Calculated properties

Ir4FeLa2Ge3 in P-4m2, No. 115 by DFT (PBEsol) (remark: not the ground state) => formation energy -0.68 eV atom⁻¹
MAX-phase AlTi2N by hybrid DFT (HSE06) => formation energy -1.27 eV atom⁻¹